GGA-PBEsol gives ordered Ge1.5Si1.5C (Pmm2, orthorhombic) a volume of 16 Å³ per atom. r2SCAN meta-GGA gives SrPdSb2O6 (R3) (remark: doubtful: two programs disagree under PBEsol) a mean distance to the nearest neighbour of 2.060 Å, a lattice constant c of 14.44 Å and a mean distance from the Sb site to its 6 nearest neighbours of 2.393 Å. evGW0@r2SCAN predicts that BaCaAg2As2 (P-3m1) (+1.5% uniaxial strain along [11-20], other dimensions held) has a calculated smallest direct gap of 0.233 eV. GGA-PBEsol gives ordered CoGe1.5Si0.5 (Aem2, orthorhombic) a density of states within about 0.4 eV of the Fermi level of 0.408 states/eV per atom. GGA-PBEsol predicts that the Co-Rh-Ni-Al compound Co4RhNiAl6 (Imm2, orthorhombic) has a magnetic moment of 0.1 μB per atom. r2SCAN meta-GGA gives Sc2CoAs (Amm2) (-2.4% biaxial strain in the (010) plane) a volume of 17 Å³ per atom. r2SCAN+D3(BJ) predicts that ScOBr (C2/m) (on the lattice of ScOI) (remark: doubtful) has a hole mass (harmonic mean over directions) of 1.402 m_e. GFN1-xTB (tight binding) gives ordered Ga0.8Al0.2As (I-4, tetragonal) (+1% (001) biaxial strain) (remark: without LO-TO splitting) a highest zone-center phonon of 311 cm⁻¹. GGA-PBEsol gives the Hf-Fe-Ni compound Hf2Fe3Ni4 (C2/m, monoclinic) a mean distance from the Fe site to its 8 nearest neighbours of 2.387 Å. r2SCAN meta-GGA predicts that B5Al3PSb7 (Pmm2, orthorhombic) has a density of states within about 0.4 eV of the Fermi level of 0.059 states/eV per atom. B1WC predicts that C6H14Cl4CoSb2 (P21/c, monoclinic) has a calculated band gap of 3.8 eV. GGA-PBEsol predicts that sodium hafnium fluoride (Na2HfF6) (P-31m, trigonal) has a static dielectric constant of 6. r2SCAN+D3(BJ) gives LaFCl2 (R3m, rhombohedral) a hole mass (harmonic mean over directions) of 1.140 m_e. r2SCAN meta-GGA gives indium gallium aluminum arsenide (In3GaAl3As7) (R3m, rhombohedral) a volume of 25 Å³ per atom. GGA-PBEsol gives Zn4Cu3 (I4/mmm) a lowest optical phonon at the zone centre (negative if imaginary) of 87.83 cm⁻¹. TM predicts that the Np-Al-Ga compound NpAlGa (P6/mmm, hexagonal) ((0001) in-plane biaxial strain of +3.6%, no out-of-plane cell relaxation) (remark: doubtful) has a density of states within about 0.4 eV of the Fermi level of 1.463 states/eV per atom, a spin polarisation near the Fermi level of -0.63 % and a largest spin moment on one atom of 3.185 μB.